DFT results

| Compound | Method | Remark | Result | lab value |
|---|---|---|---|---|
| TiN (100) deposited on SnNb2O6 (001) | r2SCAN+rVV10 with HSE06 band edges | this method failed a lab check: a barrier's change between two metals on one substrate | n-type SBH 0.303 eV; p-type SBH 2.18 eV | - |
| ilmenite-type ZnTiO3 (0001) with an Ag (001) overlayer | r2SCAN+rVV10 with HSE06 band edges | - | n-type SBH 1.80 eV | - |
| Pm-3n W(110) on Fd-3m Lu2Sn2O7(110) | r2SCAN+rVV10 with HSE06 band edges | this method failed a lab check: a barrier's change between two metals on one substrate | n-type SBH 0.997 eV; p-type SBH 3.45 eV | - |
| Hf3Si2 (111) deposited on YPtSb (110) | r2SCAN+rVV10 with HSE06 band edges | this method failed a lab check: a barrier's change between two metals on one substrate | n-type SBH 0.669 eV; p-type SBH -0.0264 eV | - |
| NbIr3 (110) deposited on ScVO4 (101) | r2SCAN+rVV10 with HSE06 band edges | this method failed a lab check: a barrier's change between two metals on one substrate | n-type SBH 0.302 eV; p-type SBH 3.84 eV | - |
| Fm-3m ErAs(100) on I41/amd ScVO4(110) | r2SCAN+rVV10 with HSE06 band edges | this method failed a lab check: a barrier's change between two metals on one substrate; 4f levels left out | n-type SBH 0.372 eV; p-type SBH 3.77 eV | - |
| TiN (100) deposited on TlCl (110) | r2SCAN+rVV10 with HSE06 band edges | this method failed a lab check: a barrier's change between two metals on one substrate | n-type SBH -0.540 eV; p-type SBH 2.81 eV | - |
| Y4C5 (110) deposited on MgF2 (110) | r2SCAN+rVV10 with HSE06 band edges | this method failed a lab check: a barrier's change between two metals on one substrate | n-type SBH 2.00 eV; p-type SBH 7.63 eV | - |
| Pd (100) deposited on cubic ZnS (100), coincidence cell 2 | r2SCAN+rVV10 with HSE06 band edges | this method failed a lab check: a barrier's change between two metals on one substrate | n-type SBH 1.83 eV; p-type SBH 1.58 eV | Pd on ZnS: Schottky barrier for electrons 1.87 eV (300 K, n-type) |
| CuZn (110)/1L PtSe2 | r2SCAN+rVV10 with HSE06 band edges | this method failed a lab check: a barrier's change between two contacts, against spectra | n-type SBH 0.899 eV; p-type SBH 0.842 eV | - |
| Pt (110) deposited on Sc2Te3 (001) | r2SCAN+rVV10 with HSE06 band edges | this method failed a lab check: a barrier's change between two metals on one substrate | n-type SBH 0.286 eV; p-type SBH 0.0425 eV | - |
| Ca/ZnSe (110) Schottky junction | r2SCAN with HSE06 band edges | this method failed a lab check: a barrier's change between two contacts on one III–V crystal; this method failed a lab check: a barrier's change between two nitrides or other such compounds on Si or Ge | n-type SBH 0.521 eV; p-type SBH 1.77 eV | - |